First-principles data

r2SCAN run on Zr2S (P-3m1), (11-20) face, film thickness 14.1 Å finished: density of states within about 0.2 eV of the Fermi level = 0.597 states/eV per atom
r2SCAN run on TaCrN (P31m), (10-10) face, film thickness 8.7 Å (remark: doubtful) finished: density of states within about 0.2 eV of the Fermi level = 0.525 states/eV per atom, spin polarisation near the Fermi level = -0.01 %, largest spin moment on one atom = 2.433 μB
optB86b-vdW run on BaCu4P2 (C2/m) finished: density of states within about 0.2 eV of the Fermi level = 0.368 states/eV per atom
HSE06 run on Zr2Ti2N3 (C2/m) finished: density of states within about 0.2 eV of the Fermi level = 0.374 states/eV per atom